Compound & Theory & Remark & Result \\
\hline
CHCCCH* → CHCCC* + H* on Mo(321) & optB88-vdW//rev-vdW-DF2 & not checked against measurements & reaction energy for separately adsorbed reactants and products -0.27 eV \\
ligand redistribution MoF6(g) + TiCl4(g) → MoClF5(g) + TiCl3F(g) & ωB97X-D3(BJ) & - & molar entropy of the transition structure for elementary step 2 of 2 on the singlet PES relative to the separated reactants (298 K, 1 bar) -165.7 J/(mol K); zero-point part of the activation enthalpy with respect to the separated reactants in step 2 of the 2-step singlet mechanism 5.3 kJ mol⁻¹ \\